{"formula": "pristine Co(0001)", "case": "surface Co atom (bonded to 9 Co, and to 2 C of the adsorbate; 0.2 Å above the adsorbate-free surface's top heavy atom) beside the adsorbed product of the step ZnEt* → Zn* + Et* (earlier: ZnEt2 dissociates at its bond to Et), coverage 1.19 per nm²", "xc": "PBEsol ΔSCF on r²SCAN+rVV10 geometries", "remark": "its lab check passed, but had no case like this; its calibration, in a metal, may not carry over; the product may have lower forms; about the mean of a spin-split line", "Co 2p3/2 core-level binding energy (CLBE, Fermi-level reference, aligned to one measured peak) [eV]": 778.21}
{"formula": "pristine Ir(111)", "case": "Co atom (in C11H10Co2O5; bonded to 4 C and Co, and to Ir of the surface) of the adsorbed product of the step CCTBA → CO* + C11H10Co2O5* (CCTBA dissociates at its Co-C bond), coverage 0.98 per nm²", "xc": "r²SCAN ΔSCF on r²SCAN+rVV10 geometries", "remark": "its lab check passed, but had no case like this; its calibration, in a metal, may not carry over; the product may have lower forms; less sure for a transition metal in a compound", "Co 2p3/2 core-level binding energy (CLBE, Fermi-level reference, aligned to one measured peak) [eV]": 778.59}
{"formula": "Si-terminated bare CoSi2(111) surface (outermost trilayer Si-Co-Si)", "case": "surface Co atom (bonded to H and 7 Si, and to C of the adsorbate; 0.4 Å below the adsorbate-free surface's top heavy atom) beside intact adsorbed NiCp2, coverage 0.91 per nm²", "xc": "RPBE ΔSCF on r²SCAN+rVV10 geometries", "remark": "its lab check passed, but had no case like this; partly dissociated, with a bond stretched by over 18%; its calibration, in a metal, may not carry over", "Co 2p3/2 core-level binding energy (CLBE, Fermi-level reference, aligned to one measured peak) [eV]": 778.50}
{"formula": "bare monoclinic HfO2(-111)", "case": "Co atom (in C12H10Co2O6; bonded to 5 C and Co, and to O of the surface) of reacted dicobalt hexacarbonyl tert-butylacetylene (rearranged), coverage 0.76 per nm²", "xc": "r²SCAN ΔSCF on r²SCAN+rVV10 geometries", "remark": "its lab check passed, but had no case like this; its calibration, in a metal, may not carry over; other products may be lower; less sure, as electrons probably drifted into a level that the hole pulls down; less sure for a transition metal in a compound", "Co 2p3/2 binding energy (referenced to the vacuum level of the adsorbate-free surface, calibrated to one measured line) [eV]": 786.72}